First-principles data

formula	symmetry	case	functional	remark	result
BaCu₂Al intermetallic	R3̄m	-	HSE12s	-	electronic density of states near the Fermi level (within about 0.2 eV) 0.485 states/eV per atom; avg. Fermi velocity vF 6.299 10⁵ m/s
HgCu3S3Te	P3m1	-	DFT (LDA)	-	electronic density of states near the Fermi level (within about 0.2 eV) 0.576 states/eV per atom
SrLaAu₄Sn₄ intermetallic	P4mm	-	DFT (r2SCAN)	doubtful: the k-mesh, or the interpolation on it, may be too coarse	electronic density of states near the Fermi level (within about 0.2 eV) 0.370 states/eV per atom
In₂Cu₂Sn₃ intermetallic	I4/mmm	-	hybrid DFT (HSE06)	-	electronic density of states near the Fermi level (within about 0.2 eV) 0.388 states/eV per atom
AuGeSb	F4̄3m	+1% uniaxial strain along [110]	hybrid DFT (HSE06)	-	electronic density of states near the Fermi level (within about 0.2 eV) 0.190 states/eV per atom; avg. Fermi velocity vF 9.187 10⁵ m/s
Zr₄SiN₅	R3̄m	-	optB88-vdW	doubtful	electronic density of states near the Fermi level (within about 0.2 eV) 0.376 states/eV per atom
Fe₅Ga intermetallic	C2/m	spins ferromagnetic	HSEsol	-	electronic density of states near the Fermi level (within about 0.2 eV) 0.355 states/eV per atom; spin polarisation of the electronic states near the Fermi level -39.85 %; highest spin magnetic moment among all atomic sites 2.993 μB
TaPd₂Au intermetallic	I4/mmm	-	HISS	-	electronic density of states near the Fermi level (within about 0.2 eV) 0.498 states/eV per atom; avg. Fermi velocity vF 4.137 10⁵ m/s; Hill shear modulus 77.84 GPa; isotropic Young's modulus in the Voigt–Reuss–Hill (VRH) scheme 209.9 GPa; C11 285.5 GPa; C12 224.9 GPa